Computed values

Q: What does r²SCAN+rVV10 give for monoclinic CsAuPuTe3 (P2_1/m, monoclinic)?
A: The band centre from the valence band top (filled shells, Pu 5f) is -1.31 eV, the electrons per atom (filled shells, Te 5s) is 1.7, the band centre from the valence band top (filled shells, Te 5s) is -10.67 eV, the electrons per atom (filled shells, Te 5p) is 4.4 and the band centre from the valence band top (filled shells, Te 5p) is -2.01 eV.